Computed values

hafnium [P63/mmc], Co diffusion via vacancies, on the Hf sublattice, in a pair with one Hf vacancy / r²SCAN / transition-state cobalt magnetic moment: 1.75 μB / relaxation volume ΔV_rel at the transition state: -15.8 Å^3 / minimum Co-Hf distance at the transition state: 2.49 angstrom